{"formula": "wurtzite AlN", "case": "B-Li pair (B_Al–Li_Al), lowest-energy structure taken separately for each charge", "xc": "r2SCAN", "remark": "not checked against measurements", "lowest principal value of the defect elastic dipole, q = -2, Fermi energy at the valence-band maximum (expansion positive) [eV]": -21.7, "elastic dipole tensor, middle principal component, q = -2, E_F at VBM, positive if the defect expands the lattice [eV]": -1.7, "largest eigenvalue of the defect force-dipole tensor at charge -2, with the Fermi level at the valence band edge (positive when the defect expands the lattice) [eV]": 2.2}
{"formula": "CuAu-I ordered InGaAs2", "sg": "P-4m2", "case": "Si on In's site next to interstitial H, an ordered alloy, in its lowest form at each charge", "xc": "r2SCAN", "remark": "the pair may not be bound; not checked against measurements", "lowest principal value of the defect elastic dipole, q = +2, Fermi energy at the valence-band maximum (expansion positive) [eV]": -3.7, "elastic dipole tensor, middle principal component, q = +2, E_F at VBM, positive if the defect expands the lattice [eV]": 1.8, "largest eigenvalue of the defect force-dipole tensor at charge +2, with the Fermi level at the valence band edge (positive when the defect expands the lattice) [eV]": 5.9}
{"formula": "theta-Al2O3", "case": "vacancy on the Al sublattice (V_Al), lowest-energy structure taken separately for each charge", "xc": "r2SCAN", "remark": "a doubtful state; not checked against measurements", "lowest principal value of the defect elastic dipole, q = -3, Fermi energy at the valence-band maximum (expansion positive) [eV]": -17.5, "elastic dipole tensor, middle principal component, q = -3, E_F at VBM, positive if the defect expands the lattice [eV]": 2.8, "largest eigenvalue of the defect force-dipole tensor at charge -3, with the Fermi level at the valence band edge (positive when the defect expands the lattice) [eV]": 12.4}
{"formula": "hexagonal La2O3", "sg": "P-3m1", "case": "F on O's site next to a vacancy of La, in its lowest form at each charge", "xc": "r2SCAN", "remark": "the supercell may bias an open shell's anisotropy; not checked against measurements", "lowest principal value of the defect elastic dipole, q = -3, Fermi energy at the valence-band maximum (expansion positive) [eV]": 2.7, "elastic dipole tensor, middle principal component, q = -3, E_F at VBM, positive if the defect expands the lattice [eV]": 11.5, "largest eigenvalue of the defect force-dipole tensor at charge -3, with the Fermi level at the valence band edge (positive when the defect expands the lattice) [eV]": 11.5}
{"formula": "HfO2", "sg": "Pca21", "case": "Al on Hf's site next to N on O's site, in its lowest form at each charge", "xc": "DD-r²SCAN", "remark": "the supercell may bias an open shell's anisotropy; not checked against measurements", "lowest principal value of the defect elastic dipole, q = -1, Fermi energy at the valence-band maximum (expansion positive) [eV]": -5.4, "elastic dipole tensor, middle principal component, q = -1, E_F at VBM, positive if the defect expands the lattice [eV]": -3.1, "largest eigenvalue of the defect force-dipole tensor at charge -1, with the Fermi level at the valence band edge (positive when the defect expands the lattice) [eV]": 4.3}
{"formula": "β-Si3N4", "case": "C interstitial (C_i), lowest-energy structure taken separately for each charge", "xc": "DD-r²SCAN", "remark": "not checked against measurements", "lowest principal value of the defect elastic dipole, q = -2, Fermi energy at the valence-band maximum (expansion positive) [eV]": -2.4, "elastic dipole tensor, middle principal component, q = -2, E_F at VBM, positive if the defect expands the lattice [eV]": 20.2, "largest eigenvalue of the defect force-dipole tensor at charge -2, with the Fermi level at the valence band edge (positive when the defect expands the lattice) [eV]": 21.7}
{"formula": "ZnGaInO4", "sg": "P2/m, monoclinic", "case": "W-vacancy pair (W_In–V_Zn), cation-ordered phase, lowest-total-energy configuration at each defect charge", "xc": "HSE06", "remark": "the supercell may bias an open shell's anisotropy; not checked against measurements", "lowest principal value of the defect elastic dipole, q = +2, Fermi energy at the valence-band maximum (expansion positive) [eV]": -10.6, "elastic dipole tensor, middle principal component, q = +2, E_F at VBM, positive if the defect expands the lattice [eV]": -0.3, "largest eigenvalue of the defect force-dipole tensor at charge +2, with the Fermi level at the valence band edge (positive when the defect expands the lattice) [eV]": 9.1}
{"formula": "4H-SiC", "case": "Na interstitial (Na_i), minimum-energy geometry along the jump path", "xc": "r2SCAN", "remark": "not checked against measurements", "lowest principal value of the defect elastic dipole, q = +1, Fermi energy at the valence-band maximum (expansion positive) [eV]": 10.0, "elastic dipole tensor, middle principal component, q = +1, E_F at VBM, positive if the defect expands the lattice [eV]": 19.3, "largest eigenvalue of the defect force-dipole tensor at charge +1, with the Fermi level at the valence band edge (positive when the defect expands the lattice) [eV]": 19.3}
{"formula": "C", "sg": "Fd-3m", "case": "N on C's site next to interstitial C, in its lowest form at each charge", "xc": "r2SCAN", "minimum principal component of the elastic dipole tensor for q = 0 (positive = expansive) [eV]": 11.6, "median of the three elastic dipole tensor eigenvalues for the defect with charge 0 (positive when the crystal tends to expand) [eV]": 13.4, "largest principal value of the elastic dipole tensor in charge state 0 (positive for lattice expansion) [eV]": 60.0}
{"formula": "zircon-type HfSiO4", "case": "Y substituting for Hf (Y_Hf), lowest-energy structure taken separately for each charge", "xc": "r2SCAN", "remark": "not checked against measurements", "lowest principal value of the defect elastic dipole, q = -1, Fermi energy at the valence-band maximum (expansion positive) [eV]": 13.4, "elastic dipole tensor, middle principal component, q = -1, E_F at VBM, positive if the defect expands the lattice [eV]": 13.4, "largest eigenvalue of the defect force-dipole tensor at charge -1, with the Fermi level at the valence band edge (positive when the defect expands the lattice) [eV]": 13.8}
{"formula": "rhombohedral AlLaO3", "sg": "R-3c, rhombohedral", "case": "Mg substituting for Al (Mg_Al), lowest-energy structure taken separately for each charge", "xc": "HSE06", "remark": "rough, as the host's stress is far from linear; the supercell may bias an open shell's anisotropy; not checked against measurements", "lowest principal value of the defect elastic dipole, q = +1, Fermi energy at the valence-band maximum (expansion positive) [eV]": 3.4, "elastic dipole tensor, middle principal component, q = +1, E_F at VBM, positive if the defect expands the lattice [eV]": 11.3, "largest eigenvalue of the defect force-dipole tensor at charge +1, with the Fermi level at the valence band edge (positive when the defect expands the lattice) [eV]": 17.6}
{"formula": "bixbyite In2O3", "case": "Cu interstitial (Cu_i), minimum-energy geometry along the jump path", "xc": "HSE06", "remark": "not checked against measurements", "lowest principal value of the defect elastic dipole, q = +1, Fermi energy at the valence-band maximum (expansion positive) [eV]": 7.2, "elastic dipole tensor, middle principal component, q = +1, E_F at VBM, positive if the defect expands the lattice [eV]": 14.2, "largest eigenvalue of the defect force-dipole tensor at charge +1, with the Fermi level at the valence band edge (positive when the defect expands the lattice) [eV]": 15.2}
{"formula": "diamond cubic Si", "sg": "Fd-3m, cubic", "case": "Ag at a substitutional site (Ag_Si), lowest-energy structure taken separately for each charge", "xc": "r2SCAN", "remark": "the spin is unsure", "lowest principal value of the defect elastic dipole, q = -1, Fermi energy at the valence-band maximum (expansion positive) [eV]": -6.6, "elastic dipole tensor, middle principal component, q = -1, E_F at VBM, positive if the defect expands the lattice [eV]": 6.3, "largest eigenvalue of the defect force-dipole tensor at charge -1, with the Fermi level at the valence band edge (positive when the defect expands the lattice) [eV]": 6.3}
{"formula": "B20 CoSi", "sg": "P2_13, cubic", "case": "Re substituting for Co (Re_Co)", "xc": "RPBE", "remark": "not checked against measurements", "P_min, lowest principal value of the elastic dipole tensor P_ij (P > 0 for expansion) [eV]": 10.4, "second-largest principal component of the elastic dipole tensor (positive if the defect expands the lattice) [eV]": 11.3, "largest principal value of the elastic dipole tensor (positive for lattice expansion) [eV]": 11.3}
{"formula": "cubic Y2O3", "case": "vacancy on the O sublattice (V_O), lowest-energy structure taken separately for each charge", "xc": "DD-r²SCAN", "remark": "the supercell may bias an open shell's anisotropy; not checked against measurements", "lowest principal value of the defect elastic dipole, q = +1, Fermi energy at the valence-band maximum (expansion positive) [eV]": -0.3, "elastic dipole tensor, middle principal component, q = +1, E_F at VBM, positive if the defect expands the lattice [eV]": 1.1, "largest eigenvalue of the defect force-dipole tensor at charge +1, with the Fermi level at the valence band edge (positive when the defect expands the lattice) [eV]": 1.8}
{"formula": "wurtzite ZnO", "sg": "P6_3mc, hexagonal", "case": "Li-H pair (Li_Zn–H_i), lowest-energy structure taken separately for each charge", "xc": "r2SCAN", "remark": "not checked against measurements", "minimum principal component of the elastic dipole tensor for q = 0 (positive = expansive) [eV]": 1.6, "median of the three elastic dipole tensor eigenvalues for the defect with charge 0 (positive when the crystal tends to expand) [eV]": 1.6, "largest principal value of the elastic dipole tensor in charge state 0 (positive for lattice expansion) [eV]": 2.1}
{"formula": "α-GaN", "case": "Li substituting for Ga (Li_Ga), lowest-energy structure taken separately for each charge", "xc": "DD-r²SCAN", "remark": "not checked against measurements", "minimum principal component of the elastic dipole tensor for q = 0 (positive = expansive) [eV]": 3.0, "median of the three elastic dipole tensor eigenvalues for the defect with charge 0 (positive when the crystal tends to expand) [eV]": 4.0, "largest principal value of the elastic dipole tensor in charge state 0 (positive for lattice expansion) [eV]": 7.1}
{"formula": "zinc-blende Si0.5Ge0.5", "case": "B-Sb pair (B_Ge–Sb_Si), ordered alloy, ground-state structure in each charge state", "xc": "r2SCAN", "remark": "not checked against measurements", "minimum principal component of the elastic dipole tensor for q = 0 (positive = expansive) [eV]": -4.8, "median of the three elastic dipole tensor eigenvalues for the defect with charge 0 (positive when the crystal tends to expand) [eV]": -4.8, "largest principal value of the elastic dipole tensor in charge state 0 (positive for lattice expansion) [eV]": -3.0}
{"formula": "B31 NiSi", "case": "B substituting for Si (B_Si)", "xc": "PBEsol", "remark": "not checked against measurements", "P_min, lowest principal value of the elastic dipole tensor P_ij (P > 0 for expansion) [eV]": -10.5, "second-largest principal component of the elastic dipole tensor (positive if the defect expands the lattice) [eV]": -8.2, "largest principal value of the elastic dipole tensor (positive for lattice expansion) [eV]": -5.0}
{"formula": "BN", "sg": "F-43m", "case": "Si on B's site next to a vacancy of B, in the lowest form on its migration path", "xc": "PBEsol", "remark": "not checked against measurements", "lowest principal value of the defect elastic dipole, q = -2, Fermi energy at the valence-band maximum (expansion positive) [eV]": 15.6, "elastic dipole tensor, middle principal component, q = -2, E_F at VBM, positive if the defect expands the lattice [eV]": 22.7, "largest eigenvalue of the defect force-dipole tensor at charge -2, with the Fermi level at the valence band edge (positive when the defect expands the lattice) [eV]": 25.9}
{"formula": "CaF2", "sg": "Fm-3m, cubic", "case": "calcium–fluorine divacancy (V_Ca–V_F), lowest-energy structure taken separately for each charge", "xc": "HSE06", "remark": "the supercell may bias an open shell's anisotropy; not checked against measurements", "lowest principal value of the defect elastic dipole, q = -2, Fermi energy at the valence-band maximum (expansion positive) [eV]": 9.5, "elastic dipole tensor, middle principal component, q = -2, E_F at VBM, positive if the defect expands the lattice [eV]": 10.1, "largest eigenvalue of the defect force-dipole tensor at charge -2, with the Fermi level at the valence band edge (positive when the defect expands the lattice) [eV]": 10.1}
{"formula": "α-quartz SiO2", "sg": "P3_221, trigonal", "case": "F-vacancy pair (F_O–V_O), lowest-energy structure taken separately for each charge", "xc": "HSE06", "remark": "the supercell may bias an open shell's anisotropy; not checked against measurements", "minimum principal component of the elastic dipole tensor for q = 0 (positive = expansive) [eV]": -8.0, "median of the three elastic dipole tensor eigenvalues for the defect with charge 0 (positive when the crystal tends to expand) [eV]": -1.1, "largest principal value of the elastic dipole tensor in charge state 0 (positive for lattice expansion) [eV]": 7.9}
{"formula": "monoclinic Ga2O3", "case": "Re substituting for Ga (Re_Ga), lowest-energy structure taken separately for each charge", "xc": "DD-r²SCAN", "remark": "the supercell may bias an open shell's anisotropy; not checked against measurements", "lowest principal value of the defect elastic dipole, q = +1, Fermi energy at the valence-band maximum (expansion positive) [eV]": 4.6, "elastic dipole tensor, middle principal component, q = +1, E_F at VBM, positive if the defect expands the lattice [eV]": 6.9, "largest eigenvalue of the defect force-dipole tensor at charge +1, with the Fermi level at the valence band edge (positive when the defect expands the lattice) [eV]": 7.2}
{"formula": "Ta", "sg": "Im-3m, cubic", "case": "N interstitial (N_i), minimum-energy geometry along the jump path", "xc": "r2SCAN", "remark": "the same calculation in PBEsol missed its lab check", "P_min, lowest principal value of the elastic dipole tensor P_ij (P > 0 for expansion) [eV]": 5.3, "second-largest principal component of the elastic dipole tensor (positive if the defect expands the lattice) [eV]": 5.3, "largest principal value of the elastic dipole tensor (positive for lattice expansion) [eV]": 13.5}
{"formula": "monoclinic ZrO2", "sg": "P21/c", "case": "Cl on O's site next to a vacancy of O, in its lowest form at each charge", "xc": "DD-r²SCAN", "remark": "not checked against measurements", "lowest principal value of the defect elastic dipole, q = +3, Fermi energy at the valence-band maximum (expansion positive) [eV]": 6.9, "elastic dipole tensor, middle principal component, q = +3, E_F at VBM, positive if the defect expands the lattice [eV]": 11.2, "largest eigenvalue of the defect force-dipole tensor at charge +3, with the Fermi level at the valence band edge (positive when the defect expands the lattice) [eV]": 17.4}
{"formula": "α-MoSi2", "case": "Ge substituting for Mo (Ge_Mo)", "xc": "RPBE", "remark": "not checked against measurements", "P_min, lowest principal value of the elastic dipole tensor P_ij (P > 0 for expansion) [eV]": 8.1, "second-largest principal component of the elastic dipole tensor (positive if the defect expands the lattice) [eV]": 12.9, "largest principal value of the elastic dipole tensor (positive for lattice expansion) [eV]": 12.9}
{"formula": "zinc-blende GaP", "sg": "F-43m, cubic", "case": "antisite P on the Ga sublattice (P_Ga), lowest-energy structure taken separately for each charge", "xc": "r2SCAN", "remark": "not checked against measurements", "lowest principal value of the defect elastic dipole, q = +1, Fermi energy at the valence-band maximum (expansion positive) [eV]": -2.2, "elastic dipole tensor, middle principal component, q = +1, E_F at VBM, positive if the defect expands the lattice [eV]": -2.2, "largest eigenvalue of the defect force-dipole tensor at charge +1, with the Fermi level at the valence band edge (positive when the defect expands the lattice) [eV]": 5.9}
{"formula": "W", "sg": "Im-3m", "case": "interstitial C, in the lowest form on its migration path", "xc": "r2SCAN", "remark": "the same calculation in PBEsol missed its lab check", "P_min, lowest principal value of the elastic dipole tensor P_ij (P > 0 for expansion) [eV]": 9.7, "second-largest principal component of the elastic dipole tensor (positive if the defect expands the lattice) [eV]": 9.7, "largest principal value of the elastic dipole tensor (positive for lattice expansion) [eV]": 30.0}
{"formula": "ordered Hf0.5Zr0.5O2", "sg": "Pc, monoclinic", "case": "La substituting for Hf (La_Hf), ordered alloy, ground-state structure in each charge state", "xc": "r2SCAN", "remark": "not checked against measurements", "lowest principal value of the defect elastic dipole, q = -1, Fermi energy at the valence-band maximum (expansion positive) [eV]": 15.8, "elastic dipole tensor, middle principal component, q = -1, E_F at VBM, positive if the defect expands the lattice [eV]": 19.3, "largest eigenvalue of the defect force-dipole tensor at charge -1, with the Fermi level at the valence band edge (positive when the defect expands the lattice) [eV]": 25.1}